Computed values

At the r²SCAN with HSE06 band edges level, Cd substituting for Zn in MgZn3Se4 in P-43m, No. 215 (an ordered alloy, in the growth that favours it most, with chemical potentials relative to the elements of -1.49 eV for Cd and -1.67 eV for Zn) (remark: not checked against measurements) shows an E_form at the VBM (q = 0) of 0.04 eV and a midgap formation energy of 0.04 eV.
At the DFT-PBEsol level, the band of the Al-N stretch of NH2 bonded to Al and Hf (mixed with the antisymmetric Al-N stretch of NH bonded to three Al; one mode per cell) at the reacting site after the step N-H* + HfCl4 → N-HfCl3* + HCl on (10-10) surface of AlN with one NH2 group bonded to each outermost aluminum and one hydrogen atom to each outermost nitrogen (0.9 nm² cell) (remark: not checked against measurements; the product may have lower forms; rough, from few k-points) shows a per-cell infrared absorption intensity summed over x and y in the surface plane of 64 km/mol.
According to r²SCAN ΔSCF on r²SCAN+rVV10 geometries, an N atom (in C5H4N; bonded to 2 C, and to Pt of the surface) of reacted pyridine (split into C5H4N (on O and Pt) and H (on Pt)) on p(2×2)-O/Pt(111) (0.25 ML, fcc hollow) (coverage 0.94 per nm²) (remark: not checked against measurements; other products may be lower) has a core-level N 1s binding-energy shift (relative to N bonded to 2 C in gaseous pyridine, after adding the adsorbate-free surface's work function) of -0.02 eV, an initial-state part of the N 1s shift (relative to N bonded to 2 C in gaseous pyridine, after adding the adsorbate-free surface's work function) of 2.97 eV and a final-state (screening) part of the N 1s shift (relative to N bonded to 2 C in gaseous pyridine, after adding the adsorbate-free surface's work function) of -2.99 eV.
According to DFT-r2SCAN, the (011) surface of TiSi2 in Cmcm (C49 structure, axes a < c < b, 15.5 Å slab, relaxed in the 1×1 cell, a corrugated cut whose sides interlock by 0.40 Å, with Si outermost on both sides, for the Ti atom 1.58 Å below the outermost atom) has an atomic displacement along the outward surface normal from the bulk-truncated position of -0.01 Å, an in-plane displacement from the bulk position of 0.06 Å, a Bader charge of 1.27 e and a shortest titanium-silicon distance of 2.551 Å.
At the transition-state theory on HSE06-D3(BJ)//r²SCAN+rVV10 level, the reaction Al(CH3)3(g) → Al(CH3)2* + CH3* (dissociative adsorption; Al(CH3)2 goes to the Ge rest atom and CH3 to the Ge adatom) at an adatom and the nearest rest atom (bare Ge and bare Ge) on adatom-reconstructed clean Ge(111)-2×2 (1.66 nm² cell) (remark: r2SCAN+rVV10 missed its lab check on barriers) shows a log₁₀ of the first-order rate constant for reaction from the adsorbed state, in s⁻¹, at 300 °C of 9.8, a log₁₀ of the first-order rate constant for reaction from the adsorbed state, in s⁻¹, at 400 °C of 10.2 and a log₁₀ of the first-order rate constant for reaction from the adsorbed state, in s⁻¹, at 500 °C of 10.5.
At the RPBE at r²SCAN's lattice level, Be substituting for Ga complexed with Mn substituting for Ga in GaN (gallium mononitride) (charge +1, Cs symmetry, local vibrational mode: the 3rd highest of 3 found about its light atoms, in a phonon gap) (remark: its lab check passed, but had no case like this) shows a harm. freq. of 425 cm⁻¹.
At the optB88-vdW//rev-vdW-DF2 level, the surface reaction CH2CHCH(ads) + O(ads) → CHCHCH(ads) + OH(ads) on Rh(100) (remark: not checked against measurements) shows an energy change of the surface reaction, each species adsorbed on its own of -0.29 eV.
At the DFT-r2SCAN level, polar orthorhombic (Pca21) ZrO2 with Sn on 6.25% of the cation sites (clamped to the polar phase's (001) plane at 0% biaxial strain, in its own lowest orientation, one quasi-random Zr30Sn2O64 cell) (remark: not checked against measurements) shows a relative energy (polar Pca2_1 film = 0) of 0.0 meV per formula unit.
According to HISS, Tc on Al's site in α-Al2O3 in R-3c (net spin 2 μB at charge 0 and 1 μB at charge -1) has a ΔQ (0/-1) of 1.02 amu^½ Å and a maximum ionic displacement between the 0 and -1 charge states of 0.09 Å.
According to r²SCAN+rVV10, the reaction AlCl3 → AlCl2* + Cl* (dissociative adsorption) on bare wurtzite ZnO(10-10) (1.34 nm² cell) has a Δμ⊥ of the cell (outward), products adsorbed relative to the surface before the step of -0.22 e Å.
According to HISS, N vacancy near the amorphous Al2O3/amorphous Si3N4 interface (3.1 Å into the amorphous Si3N4 from interface 2, at a site bonded to 3 Si) (remark: one site in one model; a metastable level in HSE06; not converged with the cell's size; the same calculation in HSE06 missed its lab check) has a thermodynamic transition level ε(+1/0) relative to the valence band maximum of amorphous Si3N4 of 3.70 eV.
According to CCSD(T)//ωB97X-D3(BJ), the protonolysis channel of the gas-phase ZrCl4 + CH3CH(CH3)OH reaction leading to Zr(CH3CH(CH3)O)Cl3 + HCl (remark: the same calculation in ωB97M-V missed its lab check on transition metals' reaction enthalpies) has an enthalpy of reaction at 298 K of -17.9 kJ/mol.